DFT results

wurtzite ZnO alloyed with Na and Ga at 4.17% and 4.17% of the cation sites, respectively, stress-free, one quasi-random Zn44Na2Ga2O48 cell | r²SCAN+rVV10 | mean BEC of Zn perpendicular to c: 2.08 e | mean Z*$_{33}$ of Zn (3 ∥ c): 2.12 e | mean BEC of Na perpendicular to c: 1.01 e | mean Z*$_{33}$ of Na (3 ∥ c): 1.05 e | mean BEC of Ga perpendicular to c: 2.75 e | mean Z*$_{33}$ of Ga (3 ∥ c): 2.79 e
amorphous-state HfF$_4$, reaction Hf* + pyridine(g) → Hf(py)* (py = pyridine) at a top Hf atom (originally bonded to 6 F), 1.39 nm² cell | HSE06-D3(BJ)//r²SCAN+rVV10 (remark: not checked against measurements; one site of one small amorphous model) | ligand uptake energy (negative = exothermic): -1.77 eV